Simulation summary

compound, space group, case, experimental value, theory, result
CsH, "Ibam, no. 72", -, CsH (Fm-3m): band gap 4.4 eV (at zero pressure), HSE, theoretical lowest direct bandgap 3.52 eV
PtGeI6, "R-3, no. 148", -, -, HSE, theoretical band gap 1.02 eV
NaCuS, "P4/nmm, no. 129", spin-restricted, -, r²SCAN, average volume per atom 16.6 Å^3/atom
Y5Pd2Pb, "I4/mcm, no. 140", -, -, GGA-PBE, D_calc 6.78 g/cm³; E_compound − E_competing phases 17 meV per atom; atomization energy per atom 4.56 eV per atom; density of states at the Fermi level 1.06 per eV per atom